Compound; Space group; Method; Result
ordered Hg0.5Cd0.5S; Pmn2_1, #31; r2SCAN+rVV10; highest phonon frequency 298 cm-1
V2GaO5; C2/c, #15; r2SCAN+U; "highest phonon frequency 892 cm-1; mean phonon frequency 386 cm-1; Debye temperature of the mean phonon frequency 740 K; widest phonon gap 109 cm-1; zero point energy 71.8 meV/atom; isochoric specific heat at 298 K 0.587 J/(g K)"